Computed values

Q: What does r²SCAN with HSE06 band edges give for a H interstitial (H_{i}) in LiMg2RuH7 in No. 194 (μ_i fixed by the host's decomposition phases)?
A: The formation energy with the Fermi level at midgap is 0.72 eV.

Task: estimate the r²SCAN+U+rVV10 result for the (100) facet of Bi2CoO3(SO4) in No. 57 (top layer half a layer of O, then S, half a layer of O and 2 O).
Answer: height of occupied surface states above the valence-band maximum (VBM) 0.20 eV and azimuthally averaged tensile surface stress 0.0 N/m